Calculated properties

GGA-PBEsol predicts that LiLuPdSn in F-43m has a bulk elastic modulus of 97 GPa.

PET-OMAD-S (machine-learned potential) predicts that Ga2Al3N5 in R3m (pressure: 2 GPa) has a volume of 11 Å3/atom.

r²SCAN predicts that Ag3AsS2Te2 in C2 has a mass density of 5.793 g/cc, an average nearest-neighbour interatomic distance of 2.470 Å, a unit-cell edge length a of 12.67 Å, a lattice constant b of 5.874 Å, a c of 6.260 Å and an interaxial angle β in the conventional cell of 117.9 deg.

HSE06 predicts that Mg2CuSn in P4/mmm (remark: doubtful: it relaxed to a cell whose proportions differ from the given one's by over 8%) has an elastic stiffness coefficient c44 of 21.92 GPa.

r2SCAN+D3(BJ) gives VS2 in R3m (-3.6% uniaxial strain along [1-100]) a unit-cell edge length a of 3.095 Å, a c of 18.04 Å, a mass density of 3.742 g/cc, an average nearest-neighbour interatomic distance of 2.320 Å, a shortest bond length from S to its first coordination sphere of 2.319 Å and a longest center-to-vertex distance in the S coordination polyhedron of 2.353 Å.

HSE06 predicts that rubidium iodate (RbIO3) in Pmn2_1 (lattice fixed to that of CsIO3) has a strong-absorption onset (α = 10 μm⁻¹) of 4.386 eV, a 589 nm reflectivity of 10.47 %, a refractive index at 589 nm of 1.957, a k (589 nm) of 0.000, a refractive index at 193 nm of 1.917 and a k (193 nm) of 0.800.

r²SCAN predicts that TiV in Cmmm (lattice fixed to that of TiNb) has a magnetic moment per atom of 1.5 μB per atom.

r²SCAN gives PbZn4Se3Te2 in R3m (remark: without LO-TO splitting) a highest optical phonon frequency at Γ of 214 cm-1.

r²SCAN predicts that In4GaAs4Sb in R3m has a heat of formation of -0.3 eV atom⁻¹.

HSE06+BSE gives monoclinic indium niobate a binding energy of the lowest Q = 0 exciton of 0.545 eV, an optical gap (lowest bright exciton) of 4.457 eV and a n(589 nm) with excitonic effects of 2.326.

PBEsol+D3(BJ) gives In4AlSb5 in I-4m2 (remark: without LO-TO splitting) a highest optical phonon frequency at Γ of 315 cm-1.

r2SCAN-L gives BaPtZn in P6_3/mmc a computed Eg of 0.0 eV.

SOGGA11 gives Ba2SrW2O9 in R-3m (remark: doubtful: it includes the strain energy of another functional's geometry) a mixing enthalpy with respect to R-3m Ba3W2O9 and R-3m Sr3W2O9 of -11.97 meV atom⁻¹.

GGA-PBEsol gives ZnHg2O3 in Cc a bulk elastic modulus of 96 GPa.

PBE0-1/3 predicts that VIrGe in F-43m has a computed min. direct gap of 2.993 eV.

WC gives Sc3AlN4 in Pm-3m a volume of 11 Å3/atom.

GGA-PBEsol gives AuInTe2 in R3m an elastic stiffness coefficient c13 of 29.24 GPa, an elastic stiffness coefficient c33 of 69.25 GPa, an elastic stiffness coefficient c44 of 8.65 GPa, an orientationally averaged unscreened plasma frequency of 1.881 eV, an ab-plane unscreened plasma frequency of 1.936 eV and an unscreened plasma frequency along c of 1.767 eV.

MACE-MPA-0+D3(BJ) (machine-learned potential) gives Cs2NaTa3O9 in P-3m1 (remark: without LO-TO splitting) a highest optical phonon frequency at Γ of 835 cm-1.

r2SCAN+D3(BJ)-ATM gives calcium stannate (CaSnO3) in R-3 ((0001) plane strained biaxially by +2%) a computed min. direct gap of 3.646 eV.

r²SCAN predicts that Sn2Hg2ZnS5 in I-4m2 has a mass density of 5.341 g/cc, an average nearest-neighbour interatomic distance of 2.568 Å, a unit-cell edge length a of 4.070 Å, a c of 32.44 Å and a mean bond length between the Sn site and its 4 nearest neighbours of 2.772 Å.

r2SCAN+rVV10 predicts that Ni3Ge in I4/mmm has a computed Eg of 0.0 eV.

HSE06 gives Mg3HfZr5N3 in Cm a volume of 18 Å3/atom.

MACE-MPA-0 (machine-learned potential) predicts that Ba2SnPbO6 in C2/m (+2% axial strain along [100] at fixed cross-section) has a strain energy Es of 3.722 meV atom⁻¹ and a σ_uniaxial (tensile > 0) of 3.766 GPa.

PET-OMAD-S+D3(BJ) (machine-learned potential) predicts that K2Na2Cu4Te3Se in Cm has a bulk elastic modulus of 40 GPa.